Computed values

1. Ti2Ta2Nb2C3 (C2/m), (001) facet, 7.2 Å thick film: DFT (PBEsol) mean nearest-neighbour distance 2.112 angstrom, film thickness measured between the outermost atomic centers 4.935 angstrom, shortest interatomic distance d_min 2.084 angstrom
2. LuPdAl (P-62m), (10-10) surface, 6.2 Å film: r2SCAN meta-GGA mean nearest-neighbour distance 2.673 angstrom, film thickness measured between the outermost atomic centers 4.799 angstrom, shortest interatomic distance d_min 2.564 angstrom
3. CaPdCuZn (R3m), (11-20) facet, 4.3 Å thick film: r2SCAN meta-GGA mean nearest-neighbour distance 2.583 angstrom, film thickness measured between the outermost atomic centers 2.260 angstrom, shortest interatomic distance d_min 2.468 angstrom
4. Ru4Pt (P63/mmc), (10-10) facet, 7.0 Å thick film: r2SCAN meta-GGA mean nearest-neighbour distance 2.596 angstrom, film thickness measured between the outermost atomic centers 5.305 angstrom, shortest interatomic distance d_min 2.563 angstrom
5. LaSnSe (P4/nmm), (100) facet, 8.4 Å thick film: r2SCAN meta-GGA mean nearest-neighbour distance 2.878 angstrom, film thickness measured between the outermost atomic centers 6.806 angstrom, shortest interatomic distance d_min 2.828 angstrom
6. PdNiP (P4/nmm), (100) surface, 14.3 Å film: r2SCAN meta-GGA mean nearest-neighbour distance 2.253 angstrom, film thickness measured between the outermost atomic centers 13.06 angstrom, shortest interatomic distance d_min 2.164 angstrom
7. Mg4Pt2PdAg (R-3m), (11-20) facet, 9.0 Å thick film: r2SCAN meta-GGA mean nearest-neighbour distance 2.684 angstrom, film thickness measured between the outermost atomic centers 7.093 angstrom, shortest interatomic distance d_min 2.611 angstrom
8. BaMgS2, thin film exposing the (001) face, thickness: approx. 9 Å, indexing: ordered cell, substitution: Sr for outermost Ba: DFT (PBEsol) mean nearest-neighbour distance 2.612 angstrom, out-of-plane distance between the outermost atoms 6.562 angstrom, distance from a substituent to the closest unsubstituted atom of the slab 3.100 angstrom